orthorhombic La7Co2In3 (Cmmm, No. 65) by DFT-r2SCAN → principal EFG component Vzz at the Co site -4.24 ×10²¹ V/m², EFG asymmetry parameter η at the Co site 0.77, unsigned quadrupole coupling constant (QCC) of Co 43.1 MHz, frequency of the uppermost Co NQR line 8.66 MHz
trigonal LaYPt2Ga2 (P-3m1, No. 164) by DFT-r2SCAN → CIE L* 73, redness (a*) 6, b* coordinate in CIELAB colour space 9, chroma in the CIE L*a*b* colour space 11